AlN, K_Al, charge +1, spin 3/2, about C3v symmetry, nucleus: Al with 4 N at 1.86 to 1.89 Å, 1.89 Å from the atom with the most spin, mean of 6 alike / HSE06 hybrid DFT (remark: a state with opposed spins is lower; the ground state is unsure; the isotropic part lacks core polarization) / isotropic ²⁷Al hyperfine coupling a: -9.39 MHz / axial ²⁷Al hyperfine coupling b (A∥ = a + 2b): 0.26 MHz